Task: estimate the HSE06 result for NiAl2Cu3 (#47).
Answer: average volume per atom 12.2 Å³ per atom

Task: estimate the MACE-MPA-0 (machine-learned potential) result for Co4Ga3Ge (#166).
Answer: ΔHf -0.25 eV/atom